DFT results

Calculations on monoclinic Al3GaSe6 (space group Cm) (biaxially strained by -1.5% in the (001) plane) with MGGAC yield a computed bandgap of 2.88 eV.

Calculations on rhombohedral Al7Sb5As2 (space group R3m) with HSE06 yield a computed bandgap of 1.15 eV.

Calculations on O1-NiO2 (space group P-3m1) (+1.5% uniaxial strain along [0001]) with rVV10 (remark: doubtful: it relaxed to a cell whose proportions differ from the given one's by over 8%) yield a computed bandgap of 0.74 eV.

With HSE06+D3(BJ), we obtain for monoclinic SnBr2I2 (space group C2/c) (at 1.5 GPa) a computed bandgap of 2.88 eV.

Calculations on BAl2P2As (space group P3m1) with HSE12s yield a computed bandgap of 1.66 eV.

With PBEsol0, we obtain for cubic CdPo (space group F-43m) (remark: doubtful: the run may have ended in a false, metastable or unconverged electronic or spin state) a computed bandgap of 0.49 eV.

Calculations on monoclinic Ag2MgSnSTe3 (space group Cc) (lattice fixed to that of Ag2CdSnSTe3) with r2SCAN yield a computed bandgap of 0.34 eV.

Calculations on hexagonal YLuCu2Si2 (space group P-6m2) with r2SCAN yield a computed bandgap of 0.00 eV.

With PBEsol+SOC, we obtain for cubic K2TaBr6 (space group Fm-3m) (ε_[110] = +2.4%, uniaxial) a computed bandgap of 0.00 eV.

Calculations on cubic MgRh2S4 (space group Fd-3m) (lattice fixed to that of MnRh2S4) with GW (G₀W₀@HSE06) yield a computed bandgap of 2.04 eV.

Calculations on tetragonal Au2InGaS4 (space group I-42m) with PBEsol yield a computed bandgap of 0.00 eV.

With HSE06+D3(BJ), we obtain for 1T-SiTe2 (space group P-3m1) (ε_[11-20] = +3%, uniaxial) a computed bandgap of 0.00 eV.